La1 Pd2 [Cmcm, #63] was studied in r2SCAN, where its Wulff-averaged surface energy equals 1.07 J/m², its Wulff area fraction of the main facet family equals 32 %, its flatness of the crystal's equilibrium form equals 1.17, its Wulff shape elongation equals 1.06, its sphericity (Wulff construction) equals 0.94 and its E_f of a 5 nm nanoparticle equals -0.657 eV/atom.